Calculated properties

Within r2SCAN, LuRhIn (Pnma, orthorhombic) is found to have an elastic stiffness constant C$_{44}$ of 52.6 GPa, an elastic stiffness constant C$_{55}$ of 26.7 GPa and an elastic stiffness constant C$_{66}$ of 47.3 GPa.